zinc blende ZnS in F-43m, Ta at the Zn position, best-case growth conditions for incorporation, μ_Ta = -0.25 eV and μ_Zn = -0.12 eV with the elemental standard states as zero by r2SCAN with HSE06 band edges (remark: not checked against measurements) → defect formation energy E^f for a mid-gap Fermi level 2.18 eV
a 2-atom Re cluster on bare θ-TaN(0001), ending in Ta, lowest form found, unreacted with the surface by RPBE (remark: the same calculation in r2SCAN+rVV10 missed its lab check) → energy gain per atom on clustering of isolated adatoms (positive if clustering is favourable) -0.09 eV, detachment energy of one atom to an isolated adatom -0.19 eV, excess energy per atom relative to the bulk metal 0.89 eV, per-atom atomization energy of the supported cluster, to free atoms and the bare surface 6.15 eV
hafnium on the nitrogen site in freestanding monolayer h-BN by rev-vdW-DF2 (remark: the same atoms are lower as another defect; the conduction band edge is a weakly bound state; such values missed their lab check) → donor level (+/0) below Ec 3.81 eV, acceptor level (0/−) below Ec 1.30 eV
monoclinic (P21/c) HfO2 with Mg on 6.25% of the cation sites and compensating vacancies on 3.12% of the O sites, clamped to the polar phase's (001) plane at -2% biaxial strain, in its own lowest orientation, one quasi-random Hf30Mg2O62 cell by r2SCAN+rVV10 → Bader charge of Mg (average) 1.76 e, Bader charge of Hf (average) 2.71 e, Bader charge of O (average) -1.37 e